{"compound": "H-transfer step from adsorbed CHCCHCCCHCHO to the Ru(10-11) surface, CHCCHCCCHCHO* → CHCCHCCCHCO* + H*", "method": "RPBE//rev-vdW-DF2", "remark": "not checked against measurements", "reaction energy (each species adsorbed separately) [eV]": -0.55}
{"compound": "the reaction H2* → 2 H* on Si-terminated tetragonal MoSi2(112) precovered with 3.2 CH per nm²", "system": "1.24 nm² cell", "method": "harmonic transition-state theory on rev-vdW-DF2", "remark": "this method missed its lab check on clean surfaces' barriers; the surface itself rearranges", "log10 of the forward rate constant in s⁻¹ (200 °C)": 4.9, "log10 of the forward rate constant in s⁻¹ (300 °C)": 5.8, "log10 of the forward rate constant in s⁻¹ (400 °C)": 6.4, "log10 of the backward rate constant in s⁻¹ (300 °C, per site at unit coverages)": -2.6, "log10 of the reaction probability per collision from the gas (300 °C, if the layer doesn't block it)": -6.0}
{"compound": "Pd in bcc Mo at the Σ = 3 symmetric tilt boundary, GB plane (112), rotation axis [1-10]", "system": "one solute atom per 0.73 nm²", "method": "RPBE", "remark": "only its sign in r2SCAN was checked against measurements", "Rice-Wang change in the work of separation per solute atom (negative if embrittling) (solute at its most stable site on either fracture surface) [eV]": -1.21}
{"compound": "non-crystalline InGaZnO4 formed by cooling at 3 kelvin per picosecond", "system": "O atom (bonded to 1 Ga and 2 Zn; 1.76 Å from the defect) at interstitial H (charge -1; as a hydroxyl; nearest metals Zn at 2.2 Å, In at 2.6 Å, Ga at 2.6 Å, In at 2.7 Å and In at 2.8 Å)", "method": "r2SCAN", "remark": "not checked against measurements; a learned potential made the glass; metals trap two of the electrons, and in HSE06 such forms are almost never as stable as charge +1; includes a lasting rearrangement of the glass; without the cell's charged background, about 0.2 eV higher per unit of positive charge; with the core hole its sign may differ", "initial-state O 1s binding-energy shift (relative to its element's mean in the defect-free film) [eV]": -0.01, "initial-state O 1s binding-energy shift (relative to the same atom without the defect) [eV]": 0.28}
{"compound": "gaseous Ru(NH2)3⁺", "system": "cation of: triamidoruthenium", "method": "ωB97M-V//ωB97X-D3(BJ)", "remark": "a ground state's spin is unsure", "ground-state spin multiplicity": 1}
{"compound": "the gas-phase dissociative ionization e⁻ + IrHCl2 → IrHCl⁺ + Cl + 2 e⁻", "method": "B2GP-PLYP-D3(BJ)//ωB97X-D3(BJ)", "remark": "not checked against measurements", "thermochemical threshold energy at 0 K [eV]": 12.81}
{"compound": "amorphous In-Zn oxide (In:Zn = 1:3)", "system": "In atom (bonded to 5 O at 2.05 to 2.18 Å), defect-free, quenched sample 3", "method": "r2SCAN with semicore states", "remark": "such values missed their lab check, which had only other elements; a learned potential made the glass", "quadrupole coupling C_Q of ¹¹⁵In [MHz]": 129}
{"compound": "a-C:H with a hydrogen content of 36 at.% (simulation cell C96H54)", "system": "one HF molecule, at one cell's bottleneck, in a ring of 27 C atoms, centred 1.53 Å from the nearest atom of the undisturbed glass, closest contact H to H 1.69 Å", "method": "PBE0-D3(BJ) on r2SCAN+rVV10 geometries", "remark": "not checked against measurements; the glass is a bond-switching model", "barrier to permeation (highest point of the easiest path through the glass, relative to the free gas) [eV]": 0.76, "barrier to diffusion (highest point of the easiest path through the glass, relative to the lowest site) [eV]": 1.11}